DFT results

Formula & Space group & System & Functional & Remark & Result & measured \\
\hline
Mn2P & P-62m, No. 189 & - & LDA & - & electronic density of states near the Fermi level (within about 0.4 eV) 1.017 states/eV per atom; spin polarisation of the electronic states near the Fermi level 18.01 %; highest spin magnetic moment among all atomic sites 2.474 Bohr magnetons & ordered moment = 0.02 μB (hexagonal, for Mn, 4.2 K, Mn I site) \\
AsGa2In2Sb3 & R3m, No. 160 & neutral missing gallium atom (VGa) (next to 1 As and 3 Sb), periodic cell with 32 atoms & r²SCAN & - & average outward displacement of the defect's nearest neighbors -0.182 Å; largest displacement magnitude among host-lattice atoms 0.258 Å & - \\
Cu4GeMn2S8Si & Pm, No. 6 & - & MACE-MPA-0 (machine-learned potential) & - & B_0 72 GPa & - \\
wurtzite CdTe & - & (10-10) surface, 4.0 Å thick & HSE06@PBE & - & ionization potential (IP) 5.82 eV & CdTe (F-43m): ionisation energy = 5.78 eV \\
AuCoCuIn & F-43m, No. 216 & - & LDA & doubtful & spin polarisation of the electronic states near the Fermi level -9.37 %; highest spin magnetic moment among all atomic sites 0.143 Bohr magnetons & - \\
R8 Si & R-3, No. 148 & - & r²SCAN & - & lattice constant a 9.426 Å; c 5.661 Å & - \\
omega-Zr & P6/mmm & (0001) surface, 14.5 Å film & EAM (force field) & - & surface energy per unit area 1.68 J m⁻² & Zr (α (hcp), P63/mmc): mean surface energy = 1.9 J/m² \\
eta-AuSn4 & Ccce, No. 68 & - & r²SCAN & - & enthalpy of formation 0.03 eV per atom & AuSn4 (phase not stated): formation enthalpy = -9.25 kcal/mol, or -0.0802 eV/atom (298.15 K) \\
BaSr3S4 & Pm-3m & - & PET-OMAD-S (machine-learned potential) & - & Hill shear modulus 29.65 GPa; VRH-averaged elastic modulus E 74.10 GPa; highest Γ-point phonon frequency of the simulation cell 228.2 cm⁻¹; mixing energy relative to SrS and BaS in the Fm-3m structure 28.17 meV atom⁻¹; Voigt-Reuss-Hill Poisson ratio ν_VRH 0.250; longitudinal sound speed in the polycrystalline material 4.772 km s⁻¹ & - \\
Cl3CsSr & Cmcm, No. 63 & - & PBE & - & mean atomic volume 35.6 A^3/atom & - \\
RuAg2 & Fm-3m & (111) surface, 10.8 Å film & PBEsol & - & net magnetization 0.67 μB per atom & - \\
CGaTi2 MAX phase & P6_3/mmc, No. 194 & neutral titanium-on-gallium antisite defect (TiGa), supercell size: 32 atoms, reference: pure elements & PBEsol & - & defect formation energy 1.57 eV & - \\
HfZrSe2Te2 & P-3m1 & Nb substituting for Hf, 1 in 4 & vdW-DF & doubtful: it includes the strain energy of another functional's geometry & substitution energy 1.52 eV & - \\
MoSSe & - & P substituting for S in a sheet, under +1% of biaxial strain in its plane, 1 in 12 & HSE06 & doubtful & conduction band minimum below the vacuum level 4.90 eV & - \\
β-GaSe & P63/mmc & sheet, 4 layers & PBE+D3(BJ) & - & conduction band minimum below the vacuum level 4.05 eV & GaSe (phase not stated): electron affinity = 3.35 eV \\
ordered Sn0.5Si0.5O2 & P2, No. 3 & neutral missing tin atom (VSn) (site 1 of 2), supercell size: 36 atoms, reference: pure elements & SevenNet-0+D3(BJ) (machine-learned potential) & - & defect formation energy 8.09 eV & - \\